Computed values

rhombohedral NiSn(BO3)2 (R-3, no. 148) by r2SCAN+U => average atomic basin volume of nickel from Bader analysis 8.9 Å^3, average atomic basin volume of tin from Bader analysis 9.7 Å^3, average atomic basin volume of boron from Bader analysis 1.5 Å^3, average atomic basin volume of oxygen from Bader analysis 12.2 Å^3